[r2SCAN+D3(BJ)] monoclinic WMoS3Se [P2/m], 2D sheet, 2 layers thick (remark: doubtful): average electron effective mass = 0.47 m0